First-principles data

## Ti5Zn2Ga5 (C2/m), Ta substituting for Ti (next to 6 Ga, 2 Ti and 4 Zn), 10% Ta
DFT-HSE06 results
density of states within about 0.4 eV of the Fermi level: 0.386 states/eV per atom

## MgSnO3 (R3c), (11-20) surface, 7.9 Å film
DFT-HSE06 results
electron affinity: 5.0 eV

## Ga2Te4Se (C2/m)
DFT (LDA) results
volume: 29 Å³ per atom

## Au2ScMg (Fm-3m), neutral magnesium monovacancy (V_Mg), 64-atom supercell, elemental reference states
GAM results
remark: doubtful
formation energy: 1.8 eV

## ordered YTa0.5Nb0.5O4 (C2)
DFT-HSE06 results
density: 6.573 g/cm³
mean distance to the nearest neighbour: 1.951 Å
lattice constant a: 6.989 Å
lattice constant b: 10.96 Å
lattice constant c: 5.054 Å
β of the conventional cell: 130.8 °

## AlCuRu4Mo2 (11-20) (R-3m), 8.5 Å slab
DFT-r2SCAN results
density of states within about 0.2 eV of the Fermi level: 0.619 states/eV per atom

## InPd6W (P4/mmm), neutral palladium monovacancy (V_Pd) (next to 2 In, 8 Pd and 2 W), 32 atoms per supercell
DFT-r2SCAN results
mean outward shift of the defect site's first shell of neighbours: -0.044 Å
largest shift of a host atom: 0.104 Å

## CdHg2Zn2Se5 (R3m), (11-20) surface, 6.3 Å film
DFT-HSE06 results
computed band gap: 2.0 eV

## RhCaSi (100) (P4/nmm), 4.1 Å slab
DFT (LDA) results
density of states within about 0.2 eV of the Fermi level: 0.918 states/eV per atom

## Ga6InSb7 (P1), neutral gallium monovacancy (V_Ga) (site 5 of 6), 28 atoms per supercell
DFT-PBEsol results
computed gap between filled and empty levels: 0.000 eV

## chromium dinitride (P63/mmc), neutral chromium monovacancy (V_Cr), 54-atom cell, N-rich growth conditions
DFT-r2SCAN results
remark: doubtful
formation energy: 5.3 eV

## α-HGaO2 (010) (Pnma), 4.5 Å slab
DFT-HSE06 results
computed smallest direct gap: 4.765 eV
experiment: HGaO2 (α, Pnma): optical gap 5.27 eV (direct allowed transition, sol-gel dip-coated film on quartz, UV-VIS absorption)

## Mn3Cr2V (110) (P4/mmm), 9.9 Å slab
BEEF-vdW results
remark: doubtful: it includes the strain energy of another functional's geometry
surface energy: 3.0 J/m²

## CdCaCs2I6 (10-10) (P-3m1), 21.4 Å slab
r2SCAN+D4 results
electron affinity: 2.9 eV

## PdCs2Sb2 (C2/c), substitutional silver on the palladium site (Ag_Pd), substitution level 1/6
r2SCAN+D3(BJ)-ATM results
substitution energy: 1.0 eV

## ordered Ge0.75Si0.25 (010) (Pmc21), 6.9 Å slab, dangling bonds saturated with H
HSE12 results
computed band gap: 2.0 eV

## La4CuZn (P4/mmm), (110) surface, 10.5 Å film
HSE12 results
remark: doubtful: it includes the strain energy of another functional's geometry
surface energy: 0.8 J/m²

## ordered GaSe0.75S0.25 (Pmn21), neutral gallium monovacancy (V_Ga) (site 4 of 4), 32 atoms per supercell
rVV10 results
computed gap between filled and empty levels: 0.000 eV

## In2ZnSeS3 (Cm)
PET-OMat-S (machine-learned potential) results
formation energy: -0.6 eV per atom

## LaSeCl (Pnma), (100) surface, 7.5 Å film
DFT-HSE06 results
surface energy: 0.6 J/m²

## In2CuSb2 (001) (P21/c), 5.6 Å slab
HISS+SOC results
work function: 4.1 eV

## AgAu2 (I41/amd), neutral gold monovacancy (V_Au) (next to 4 Ag and 8 Au), 24 atoms per supercell
SOGGA results
density of states within about 0.4 eV of the Fermi level: 0.318 states/eV per atom

## GaRb4I5 (I4)
DFT-HSE06 results
volume: 49 Å³ per atom

## MnK2GeF6 (10-10) (R-3), 7.0 Å slab
MACE-MPA-0 (machine-learned potential) results
surface energy: 0.2 J/m²

## Mn2Ag2AlS6, (010) film, about 10 Å thick (on the ordered crystal's own axes), with Se for the outermost S
DFT-PBEsol results
electron affinity: 5.3 eV

## NiBaSb (110) (P213), 9.7 Å slab
DFT-HSE06 results
work function: 2.5 eV

## CaPd2Sb (Pnma), Ba substituting for Ca, 1 in 8
DFT-PBEsol results
substitution energy: 0.2 eV

## AlFeMnMo (P4mm), substitutional titanium on the manganese site (Ti_Mn), substitution level 1/8
DFT (LDA) results
remark: doubtful: it includes the strain energy of another functional's geometry
substitution energy: 0.8 eV

## SnCuSb2 (I-42d)
DFT-PBEsol results
volume: 29 Å³ per atom

## ScSbSeTe2 (C2/m), sheet, 1 layer
rVV10 results
ionization energy: 5.3 eV

## Zr4Ti4Cu3Ag (I4mm)
DFT-PBEsol results
density: 6.857 g/cm³
mean distance to the nearest neighbour: 2.727 Å
lattice constant a: 4.796 Å
lattice constant c: 18.00 Å
mean distance from Ag to its 14 nearest neighbours: 3.000 Å
mean distance from Cu to its 14 nearest neighbours: 2.984 Å

## Ag3Rb2CsAs2 (R-3m), neutral rubidium monovacancy (V_Rb), 32 atoms per supercell
DFT-r2SCAN results
mean outward shift of the defect site's first shell of neighbours: -0.075 Å
largest shift of a host atom: 0.437 Å